Computed values

Compound  Symmetry  System  Theory  Remark  Result
amorphous InGaO_x (In/Ga = 2/1)  -  O atom (bonded to 2 In and 1 Ga; 2.98 Å from the defect) at an O vacancy holding two H (charge 0; as two H on metals; the missing O was bonded to 4 In; nearest metals In at 2.2 Å, In at 2.2 Å, In at 2.3 Å, In at 2.4 Å and Ga at 3.7 Å)  HSE06 on r2SCAN geometries  such values missed their lab check; a learned potential made the glass; the sign means little, as η is near 1  ¹⁷O quadrupole coupling C_Q (eQV_zz/h) 4.51 MHz
clean GaSb(110)  -  reaction PH3(g) → PH2* + H* (dissociative adsorption; PH2 goes to the Ga atom and H to the Sb atom) at two bonded surface atoms (bare Ga and bare Sb), 1.58 nm² cell  transition-state theory on rev-vdW-DF2//r2SCAN+rVV10  r2SCAN+rVV10 missed its lab check on barriers  log10 r (r in s⁻¹ per free site), from the gas phase at 1 Torr and 400 °C -2.3; log10 r (r in s⁻¹ per free site), from the gas phase at 1 Torr and 550 °C -1.3; log10 r (r in s⁻¹ per free site), from the gas phase at 1 Torr and 700 °C -0.6; log k (base 10, s⁻¹) referenced to the adsorbed state, T = 400 °C 3.6; log k (base 10, s⁻¹) referenced to the adsorbed state, T = 550 °C 5.3; log k (base 10, s⁻¹) referenced to the adsorbed state, T = 700 °C 6.5
initially bare Mo(110), then modified (added F: 7.2 per nm²)  -  recoil ejection of F from the surface, kick along the outward normal to the F atom, which has 3 F-Mo bonds to the surface and is outermost, 0.84 nm² cell at 0 K  r2SCAN molecular dynamics  this method missed its lab check on differences between elements' cohesive energies; the fragment may still share charge with the slab where its flight was stopped; may be off, as the trajectory didn't conserve energy well  minimum recoil kinetic energy needed to escape the surface 5.57 eV; threshold recoil energy / frozen-atom removal energy 1.03
Ge-O bond breaking in the cluster Ge(GeH3)3-OGeH3, modelling the native oxide of germanium, by H3PO4 in aqueous solution  -  microsolvated by 3 extra waters, 1 mol/L etchant, direct reaction without forming an adduct, not the most favorable path found  LC-ωPBE-D3(BJ)/SMD//B3LYP-D4  this method missed its lab check  largest free energy barrier at 25 °C measured from the reactants or any preceding minimum 58.6 kJ mol⁻¹
F-43m InSb containing 4.5×10²⁰ cm⁻³ of Y_In defects (3.12% of In sites)  -  periodically repeated neutral impurity, at the pure host's r2SCAN+rVV10 lattice constants, SOC not included  HSE06 on r2SCAN geometries  this method missed its lab check  theoretical doping-induced change in the separation of the host-like conduction and valence band edges 0.144 eV
amorphous GaZnO_x (Ga/Zn = 2/1)  -  O atom (bonded to 2 Ga and 1 Zn; 3.92 Å from the defect) at interstitial H (charge +1; as a hydroxyl; nearest metals Zn at 2.4 Å, Zn at 2.5 Å, Ga at 2.6 Å, Zn at 2.7 Å and Ga at 3.0 Å)  HSE06 on r2SCAN geometries  such values missed their lab check; a learned potential made the glass; includes a lasting rearrangement of the glass  ¹⁷O quadrupole coupling C_Q (eQV_zz/h) 5.67 MHz
P42/nmc-phase ZrO2 whose cation sites are 12.5% Sc and whose O sites are 3.12% vacant, the vacancies compensating the dopant  -  0% biaxial strain relative to the polar phase's (001) plane, lowest-energy orientation for this phase, one Zr28Sc4O62 SQS cell  r²SCAN  the same calculation in r2SCAN+rVV10 missed its lab check  relative energy (polar Pca2_1 film = 0) -2.0 meV per formula unit
regular Ge-Ge bond with added NH near the interface of nitrided GeO2 on Ge(001)  -  located in Ge, interface 2 at a distance of 1.1 Å  TASK  one site in one model; one charge is only metastable; a lower structure may be missing; the defect moves or rebonds away from this site; a nearby site is lower; a lower state of another sort isn't counted; the same calculation in HSE06 missed its lab check  (+1/0) charge transition level above the Ge VBM -1.34 eV
amorphous mixed oxide of indium, gallium and zinc in the atomic proportions 3:2:1  -  In atom (bonded to 6 O; 3.35 Å from the defect) at interstitial H (charge +1; as a hydroxyl; nearest metals Zn at 2.4 Å, Ga at 2.5 Å, Zn at 2.5 Å, In at 2.9 Å and In at 3.1 Å)  r²SCAN  not checked against measurements; a learned potential made the glass; without the cell's charged background, about 0.2 eV higher per unit of positive charge; with the core hole its sign may differ  In 1s BE shift (initial state only) vs. mean In BE of the defect-free film -0.65 eV; ΔEB(In 1s, initial state) with respect to the same site in the defect-free cell 0.03 eV
Co  P63/mmc  freestanding 1.19-nm-thick (0001)-oriented thin film, 6-atomic-layer slab, ordered F adsorption on the top side at 9.6 × 10¹⁴ atoms/cm², conduction along [11-20] at 300 K, site-projected within atomic spheres  PBEsol  -  proportion of the total ballistic conductance G_bal in the fluorine adlayer 0.8 %; relative contribution of atomic layer 1 from the top to the ballistic conductance 14.8 %; relative contribution of atomic layer 2 from the top to the ballistic conductance 14.7 %; relative contribution of atomic layer 3 from the top to the ballistic conductance 16.9 %; relative contribution of atomic layer 4 from the top to the ballistic conductance 18.1 %; relative contribution of atomic layer 5 from the top to the ballistic conductance 15.1 %
amorphous InGaO_x (In/Ga = 3/1)  -  Ga atom (neighbours O at 1.82, 1.88 and 1.94 Å; H at 1.55 Å; nearest metal In at 2.75 Å; 1.55 Å from the defect) at interstitial H (charge -1; as H on metal; nearest metals Ga at 1.6 Å, In at 2.3 Å, In at 3.0 Å, Ga at 3.4 Å and In at 3.5 Å)  LAK ΔSCF on r2SCAN geometries  not checked against measurements; a learned potential made the glass; usually not the lowest form at this charge; includes a lasting rearrangement of the glass; without the cell's charged background, about 0.2 eV higher per unit of positive charge  ΔBE(Ga 2p) relative to the Ga mean in the defect-free film -0.22 eV
AlH3(N(CH3)3) adsorbed on Al/Sc-terminated Al3Sc(111) precovered with 3.0 (Cp) per nm²  -  periodic surface cell of 2.03 square nanometres  RPBE//rev-vdW-DF2  the same calculation in rev-vdW-DF2 missed its lab check on clean surfaces; the surface itself rearranges; may include a further rebuilding of the surface  energy of adsorption (negative = exothermic) -0.02 eV
cyclo[CH2CHCHCH2CHCHCHCH] adsorbed on Al/Cu-terminated θ-CuAl2(101)  -  -  r2SCAN+rVV10//rev-vdW-DF2  the same calculation in rev-vdW-DF2 missed its lab check; the surface itself rearranges  energy of adsorption (negative = exothermic) -1.30 eV; ΔE_form (ref. CH4(g) and H2(g)) 9.33 eV
amorphous InZnO_x (In/Zn = 1/2)  -  O atom (bonded to 2 In and 1 Zn; 2.87 Å from the defect) at interstitial H (charge -1; as H on metal; nearest metals Zn at 1.6 Å, In at 1.8 Å, Zn at 2.3 Å, Zn at 3.3 Å and In at 3.4 Å)  LAK on r2SCAN geometries  such values missed their lab check; a learned potential made the glass; usually not the lowest form at this charge  ¹⁷O quadrupole coupling C_Q (eQV_zz/h) 4.50 MHz
cation-codoped polar orthorhombic HfO2 containing Y (6.25% of cation sites) and W (3.12% of cation sites)  -  zero stress, single Hf29Y2WO64 SQS cell, homogeneous polarization switching with polar and spacer layers interchanged  LDA  not checked against measurements; another path to the same state is lower  polarization reversal barrier 125.3 meV per formula unit
B- and P-doped silica glass with B:P:Si = 3:2:14 (simulated as Si28B6P4O75)  -  reaction Si-O + HCl → Si-Cl + H-O of one molecule with one Si-O bond, breaking one 1.61 Å bond, chosen for its low saddle-point energy, between an attacked Si with 4 O ligands and a leaving O linking 2 Si at an angle of 140°  r2SCAN on r2SCAN+rVV10 geometries  the same calculation in r2SCAN+rVV10 missed its lab check on reaction energies; the glass is a bond-switching model; the attacked bond doesn't fully break  reaction energy relative to the gas-phase molecule and the pristine glass (negative = exothermic) 0.85 eV
aqueous-phase Si–Br cleavage through HF attack on a Si(SiH3)3–Br cluster representing silicon after halogen etching  -  3 additional explicit H₂O, etchant at 1 mol L⁻¹, associative reaction path  ωB97M-V/SMD//B3LYP-D4  this method missed its lab check  gas-phase electronic contribution to the activation free energy at 25 °C 6.4 kJ mol⁻¹; implicit-solvent correction to the activation free energy at 25 °C -24.2 kJ mol⁻¹; ZPE correction to the activation free energy at 25 °C -1.0 kJ mol⁻¹; thermal enthalpy contribution to the Gibbs free energy of activation at 25 °C 2.3 kJ mol⁻¹; entropy correction (-TΔS) to the Gibbs activation energy at 25 °C 46.1 kJ mol⁻¹
AlN  -  B_Al–V_N pair, total magnetic moment 1 μB for q = +2 and 0 μB for q = +1  HSE06  -  trap level Et − Ev (+2/+1) 1.43 eV; trap depth Ec − Et (+2/+1) 4.17 eV
pristine (110) facet of Cu  -  ordered monolayer of the amine C6H7N (R-NH2 → RNH2*, R = phenyl), 1-molecule cell, 3.72 molecules/nm²  optB88-vdW on rev-vdW-DF2 geometries  this kind of calculation missed its lab check; such changes were mostly too negative; noisy by about 0.05 eV; a thicker slab binds a little more weakly  overlayer-induced change in work function ΔW -1.63 eV
α-Al2O3  R-3c  Si_Al–Si_Al pair, charge +1, spin 1/2, about C1 symmetry, nucleus: Si with 6 O at 1.70 to 1.89 Å, part of the defect, 3.77 Å from the atom with the most spin  PBEsol on HSE06 geometries  this charge is never the stable one; the isotropic part lacks core polarization  ²⁹Si isotropic hf coupling (Axx + Ayy + Azz)/3 -43.6 MHz; ²⁹Si dipolar hyperfine coupling T (A∥ = a_iso + 2T) -1.12 MHz
aqueous Zr-O scission with H2O2 as the etching species (no O-O cleavage, Zr(OH)3-OZr(OH)3 cluster for ZrO2)  -  3 additional explicit water molecules, 1 M etchant, pathway in which the metal first binds the incoming group  ωB97M-V/C-PCM//B3LYP-D4  this method missed its lab check; includes the metal's uptake of water; the metal may hold too few waters; forms with a further bridge, which can be much lower, were left out  ΔG of the reactant complex vs. separated reactants (25 °C) -106.4 kJ mol⁻¹; activation free energy from the separated reactants to the first transition state (Zr–O bond formation) at 25 °C -90.5 kJ mol⁻¹; Gibbs free energy of the first intermediate (bond intact, new non-water ligand on the metal) relative to the separated reactants at 25 °C -120.2 kJ mol⁻¹; ΔG of TS2 vs. separated reactants (H transfer, 25 °C) -120.8 kJ mol⁻¹; Gibbs free energy of the second intermediate (bond intact, new non-water ligand on the metal) relative to the separated reactants at 25 °C -150.1 kJ mol⁻¹; Gibbs energy of the third transition state relative to the separated reactants (Zr-O forms, Zr-O breaks and H transfer, 25 °C) -95.1 kJ/mol
SiO2 on biaxially strained Si0.75Ge0.25(110) (in-plane lattice constant of Si)  -  Si dangling bond (backed by three Si, a centre of the Pb family) near the interface, 0.9 Å into the Si0.75Ge0.25 from interface 1, total charge 0, reaction: Si-H + HF → Si-F + H2  r2SCAN+rVV10  one path at one site in one model; not checked against measurements  ΔEIS relative to a lone neutral passivated DB and HF gas -0.46 eV; transition-state energy ETS referenced to the isolated neutral passivated dangling bond and HF(g) 1.17 eV; ΔE of the final state (reference: passivated site alone at q = 0 and free HF) -0.98 eV; energy of the separated products relative to the separated reactants -1.02 eV
clean (11-20) surface of the 4H polytype of SiC  -  In atom (in CH3In; bonded to C, and to C and Si of the surface) of reacted InMe3 (split into CH3In (on C and Si), CH3 (on Si) and CH3 (on C)), θ = 0.93 nm⁻²  PBEsol ΔSCF on r2SCAN+rVV10 geometries  its lab check passed, but had no case like this; its calibration, in a metal, may not carry over; other products may be lower  In 3d5/2 core ionization energy (relative to the vacuum level of the surface with no adsorbate, calibrated using one experimental peak) 449.46 eV
one Mn atom on free-standing graphene with a single C vacancy under 2% biaxial tensile strain  -  -  RPBE on r2SCAN+rVV10 geometries  the same calculation in r2SCAN+rVV10 missed its lab check  lowest-energy-site energy with respect to an adatom on the pristine monolayer -6.18 eV; saddle-point energy for permeation through the sheet, relative to an adatom on the pristine sheet -3.90 eV
amorphous Si3N4 functionalized with NH2 (4.3/nm²) and NH (4.3/nm²)  -  etch step (*N)3SiF + HCl(g) → (*N)2SiClF + *NH (HCl breaking the Si-N back bond), fourfold-coordinated Si, initially 1.61 Å from F and 1.74/1.74/1.75 Å from its N neighbors, 1.74 Å bond dissociates, 1.16 nm² simulation cell  RPBE//r2SCAN+rVV10  r2SCAN+rVV10 missed its lab check on barriers; a higher saddle may lie on the way; a proton is already shared or passed in the adsorbed state; its edge-sharing tetrahedra may be unusually reactive; one patch of a glass that a learned potential made; one site of one small amorphous model; the saddle covers only a later part of the step; the surface is metastable, as it has a lower form  barrier height ΔE‡ above the adsorbed pre-reaction complex 2.35 eV
(CH3)2NNH2* → CH3N(CH2)NH2* + H* on Ru(0001) with 3.1 Me-amd per nm²  -  1.59 nm² cell, Me-amd: N,N'-dimethylacetamidinate  optB88-vdW//rev-vdW-DF2  the same calculation in rev-vdW-DF2 missed its lab check on clean surfaces' barriers; any barrier to entering the layer is left out  transition-state energy relative to the gas-phase reactant 0.24 eV
α-cristobalite SiO2(101) surface with 4.9 single silanol groups per nm²  -  band of the O-H stretch of hydrogen-bonded OH bonded to Mo (one mode per cell) at the reacting site after the step O-MoOCl3* + H2O → O-MoOCl2(OH)* + HCl (earlier: MoOCl4 binds at O-H and loses Cl as HCl), slab model with a cell area of 1.6 nm²  r2SCAN+rVV10  such values missed their lab check in r2SCAN+rVV10; the product may have lower forms; rough for a hydrogen-bonded group  band position with Morse anharmonic correction 2828 cm^-1
solution-phase reaction [Ge(C3H2O4)(OH)3(H2O)]⁻ + C3H4O4 ⇌ [Ge(C3H2O4)2(OH)(H2O)]⁻ + 2 H2O in water  -  ligand, in any protonation state: malonate  PBE0-D3(BJ)/SMD//B3LYP-D4 with no outer waters  not checked against measurements, and ωB97M-V/SMD's mean absolute error on binding constants is 9.3 log units  base-10 logarithm of the equilibrium constant at 25 °C 6.5
amorphous Si40O70 cell representing SiOₓ at x = 1.75  -  reaction Si-Si + NH3 → Si-NH2 + H-Si of one molecule with one Si-Si bond, one typical site, d(Si–Si) = 2.31 Å, attacked Si bound to 3 O + 1 Si, leaving Si to 3 O + 1 Si, ∠(attacked–leaving–neighbor) = 104°, 112°, 113°  r2SCAN+rVV10  not checked against measurements; the glass is a bond-switching model; other bonds change too  energy of the pre-reaction complex relative to the gas-phase molecule and the bare glass 0.40 eV
*Mo(NH3)(CO)5 → *Mo(CO)5 + *NH3 on β-Mo2N(001) (Mo/N-terminated)  -  -  harmonic transition-state theory on optB88-vdW//rev-vdW-DF2  the same calculation in rev-vdW-DF2 missed its lab check on barriers; the program warned about an electronic state; only an estimate, as no saddle converged; further bonds break past the saddle  log10 of the reverse reaction rate per site in s⁻¹ at unit coverages and 300 °C -3.4
Hf0.5Zr0.5O2 (orthorhombic, Pca21, polar) with 1.56% of the anions replaced by S  -  fully relaxed, one Hf16Zr16O63S SQS, uniform switching through the tetragonal P4_2/nmc structure  r²SCAN  the same calculation in r2SCAN+rVV10 missed its lab check; real films switch at far lower fields  intrinsic switching field from the maximum slope of the energy path, forward 11.7 MV/cm; ideal coercive field from the steepest point of the switching energy profile, backward 12.3 MV/cm
m-HfO2  -  F_O–Y_Hf pair, -1 charge state, spin-1/2, at the O site with 3 Hf neighbors at an average distance of 2.08 Å, near-C1 symmetry  HSE06  -  net spin magnetization summed over all F sites 0.01 electrons; net spin magnetization summed over all Hf sites 0.64 electrons; net spin magnetization summed over all O sites 0.35 electrons; net spin magnetization summed over all Y sites 0.00 electrons